reduced-density amorphous InGaZnO₄ (ρ = 4.75 g cm⁻³), O atom (bonded to 2 In and 1 Zn at 1.83 to 2.20 Å), pristine structure from quench run 8 by DFT-r2SCAN (remark: such values missed their lab check; a learned potential made the glass) => ¹⁷O QCC (C_Q) 4.09 MHz, quadrupolar asymmetry parameter η_Q 0.08